First-principles data

rocksalt BaSe (Fm-3m) by DFT-r2SCAN => ΔHf -2.39 eV atom⁻¹ [experimental value: formation enthalpy -89 kcal/mol, or -1.93 eV/atom (298.15 K)]
YCrMoN4 (Pc) by DFT-r2SCAN => ΔHf -0.93 eV atom⁻¹
NiPd5 (P-3m1) by DFT-r2SCAN => ΔHf -0.01 eV atom⁻¹
W3Si4 (I4/mmm) by DFT-r2SCAN => ΔHf -0.27 eV atom⁻¹